a two-atom system of uncharged C and Mo in free space (lowest state found, impact parameter b = 0, vs. Ecm) was studied in scalar-relativistic ωB97M-V (remark: not checked against measurements), where its distance of closest approach (at 1 eV) equals 1.279 Å, its distance of closest approach (at 3 eV) equals 1.239 Å, its distance of closest approach (at 10 eV) equals 1.144 Å, its distance of closest approach (at 30 eV) equals 1.003 Å, its distance of closest approach (at 100 eV) equals 0.807 Å and its distance of closest approach (at 300 eV) equals 0.605 Å.
Within scalar-relativistic r2SCAN, a two-atom system of uncharged Rb and Sr in free space (lowest state found, impact parameter b = 0, vs. Ecm) (remark: not checked against measurements) is found to have a distance of closest approach (at 1000 eV) of 0.633 Å and a distance of closest approach (at 3000 eV) of 0.4512 Å.
the Sn + Sn system (two neutral atoms in free space) (lowest state found, impact parameter b = 0, vs. Ecm) was studied in scalar-relativistic Hartree-Fock (remark: not checked against measurements), where its distance of closest approach (at 1000 eV) equals 0.731 Å and its distance of closest approach (at 3000 eV) equals 0.528 Å.
an isolated pair of neutral Ne and Ta atoms (lowest electronic state found, head-on collision, by centre-of-mass energy) was studied in scalar-relativistic Hartree-Fock (remark: not checked against measurements), where its distance of closest approach (at 1000 eV) equals 0.510 Å and its distance of closest approach (at 3000 eV) equals 0.3489 Å.
an isolated pair of neutral Ca and Hf atoms (lowest electronic state found, head-on collision, by centre-of-mass energy) was studied in scalar-relativistic LDA (remark: not checked against measurements; lacks spin-orbit coupling, which matters here), where its distance of closest approach (at 1 eV) equals 2.019 Å, its distance of closest approach (at 3 eV) equals 1.849 Å, its distance of closest approach (at 10 eV) equals 1.607 Å, its distance of closest approach (at 30 eV) equals 1.354 Å and its distance of closest approach (at 100 eV) equals 1.071 Å.
Within scalar-relativistic PBE0, a two-atom system of uncharged V and W in free space (lowest state found, impact parameter b = 0, vs. Ecm) (remark: not checked against measurements) is found to have a distance of closest approach (at 300 eV) of 0.835 Å, a distance of closest approach (at 1000 eV) of 0.625 Å and a distance of closest approach (at 3000 eV) of 0.4497 Å.
Within scalar-relativistic LDA, an isolated pair of neutral Ar and Se atoms (lowest electronic state found, head-on collision, by centre-of-mass energy) (remark: not checked against measurements) is found to have a distance of closest approach (at 1 eV) of 2.051 Å, a distance of closest approach (at 3 eV) of 1.805 Å, a distance of closest approach (at 10 eV) of 1.547 Å, a distance of closest approach (at 30 eV) of 1.304 Å, a distance of closest approach (at 100 eV) of 1.027 Å and a distance of closest approach (at 300 eV) of 0.762 Å.
Within scalar-relativistic PBE0, a two-atom system of uncharged Ar and Ba in free space (lowest state found, impact parameter b = 0, vs. Ecm) (remark: not checked against measurements) is found to have a distance of closest approach (at 1000 eV) of 0.599 Å and a distance of closest approach (at 3000 eV) of 0.4087 Å.